As vacancy in K3AlAs2 (P-1) (site 2i at 0.13 0.91 0.54) was studied in HSE06 (remark: further charges may be stable), where its trap level Et − Ev (+3/+2) equals 0.23 eV, its trap depth Ec − Et (+3/+2) equals 0.93 eV, its trap level Et − Ev (+2/+1) equals 0.58 eV, its trap depth Ec − Et (+2/+1) equals 0.57 eV, its trap level Et − Ev (+1/0) equals 1.12 eV and its trap depth Ec − Et (+1/0) equals 0.03 eV.
A S_Cl center in C₁₃H₁₁ClCuN₃ (Cmc2₁, No. 36) was studied in DD-RSH-CAM (remark: further charges may be stable), where its trap level Et − Ev (0/-1) equals 2.95 eV and its trap depth Ec − Et (0/-1) equals 0.59 eV.
Within r2SCAN, F_O–Va_Hf in hafnium orthosilicate (I4₁/amd, No. 141) (remark: F_O–v_Hf(-5) has rearranged away from the named sites; the host may rearrange around F_O–v_Hf(-5); F_O–v_Hf(-5) may not be converged) is found to have a trap level Et − Ev (-3/-5) of 6.09 eV.
Within HSE06, a N_O center in ScY₃O₆ (Cmc2₁, No. 36) (site at 0 0.48 0.83, multiplicity 4, Wyckoff letter a) is found to have a trap level Et − Ev (+3/+2) of 0.47 eV, a trap depth Ec − Et (+3/+2) of 4.92 eV, a trap level Et − Ev (+2/+1) of 1.12 eV, a trap depth Ec − Et (+2/+1) of 4.27 eV, a trap level Et − Ev (+1/0) of 1.59 eV and a trap depth Ec − Et (+1/0) of 3.80 eV.